Calculated properties

r2SCAN+rVV10 predicts that a single Mo adatom at a square-microfacet (A-type) step on the Al(111) surface (remark: this method missed its lab check on metal adatoms; one such structure, met by chance) has an adsorption energy from the free atom, once it has entered or rearranged the surface of -6.403 eV.
PBEsol on r2SCAN geometries predicts that vacancy-assisted Mg migration in intermetallic ScAl (space group Pm-3m, #221) (on Al's site, paired with a vacancy of Al) (remark: not checked against measurements) has a solute–vacancy binding energy (positive = attractive) of 0.00 eV.